## thermal-mode ALD Ru on Ru(10-11) (precursor: Ru(1,3-CHD)(CO)3, co-reactant: O2), doses: 10 Pa for 2 s then 100 Pa for 10 s, with 5 s purges, chd: 1,3-cyclohexadiene
a mean-field microkinetic model on RPBE//rev-vdW-DF2 (worse than guessing on published processes) results
remark: this model missed its lab check; the precursor already loosens a ligand as it lands; the model has no sink for the precursor's carbon, so any that stays limits growth; saturation is unsure, as dense layers rebuild the surface; unlimited, CVD-like growth from an endless supply of gas
net Ru GPC at 100 °C: 21 atoms/nm²
net Ru GPC at 200 °C: 2500 atoms/nm²
net Ru GPC at 300 °C: 33000 atoms/nm²